DFT results

- Cd2SnO4 [C2/m], (110) surface, 12.5 Å film: HSE06 (remark: doubtful: the cells may differ in a second way, such as a distortion that only some of them made, so their differences needn't come from the stated change) specific surface energy 0.49 J m-2